First-principles data

NaBa2TlI6 [R3]
functional: r2SCAN
remark: doubtful
hole mass (harmonic mean over directions): 5.212 m_e

AlPOTe2Se [P1]
functional: PBEsol+D3(BJ)
hole mass (harmonic mean over directions): 1.167 m_e